DFT results

With HSE06, we obtain for substitutional Sr on the Zr site (Sr_Zr) in lakargiite (ZrCaO3) (site fraction 1/8) a substitution energy of 9.0 eV.

Calculations on substitutional S on the O site (S_O) (site 12 of 13) in monoclinic V3Ta3O13 (Cm) (site fraction 1/26) with HSE06 yield a substitution energy of 4.5 eV.

Calculations on substitutional Pt on the Rh site (Pt_Rh) (14-fold site) in tetragonal BiRh4Mg5 (P4/mmm) (site fraction 1/16) with PBEsol yield a substitution energy of -1.0 eV.

With PBEsol, we obtain for substitutional Se on the Br site (Se_Br) in tetragonal Sr3AsClBr2 (P4/mmm) (site fraction 1/8) a substitution energy of 1.8 eV.

Calculations on substitutional Rh on the Co site (Rh_Co) (6-fold site) in hexagonal In4Co2Sc3 (P-6) (site fraction 1/6) with SOGGA11 (remark: doubtful: it includes the strain energy of another functional's geometry) yield a substitution energy of -1.1 eV.

Calculations on substitutional Hf on the Ca site (Hf_Ca) (next to 3 Ir and 10 Sn) in orthorhombic Sn4IrRuCa2 (Amm2) (site fraction 1/8) with r2SCAN yield a substitution energy of 1.2 eV.

Calculations on substitutional Au on the Ge site (Au_Ge) in tetragonal Hf3Ge2 (P4/mbm) (site fraction 1/12) with optB86b-vdW (remark: doubtful: it includes the strain energy of another functional's geometry) yield a substitution energy of 1.0 eV.

Calculations on substitutional Ti on the Ca site (Ti_Ca) in tetragonal PtZnCaGe2 (I-4m2) (site fraction 1/5) with PBEsol yield a substitution energy of 1.9 eV.

With LDA, we obtain for substitutional Cu on the Zn site (Cu_Zn) (site 2 of 2) in triclinic Zn2HgCdSe4 (P1) (site fraction 1/8) a substitution energy of 1.4 eV.

Calculations on Mn substituting for Ge in GeS2 (I-42d) (1 in 10) with mBEEF (remark: doubtful: it includes the strain energy of another functional's geometry) yield a substitution energy of 0.7 eV.

With r2SCAN+D3(BJ)+SOC, we obtain for I substituting for Te (site 1 of 2) in Sc4SbTe3 (C2/m) (1 in 18) (remark: doubtful: it includes the strain energy of another functional's geometry) a substitution energy of 1.0 eV.

Calculations on Pb substituting for In in GdInO3 (P63cm) (1 in 6) with SCAN+rVV10 (remark: doubtful: it includes the strain energy of another functional's geometry) yield a substitution energy of 2.7 eV.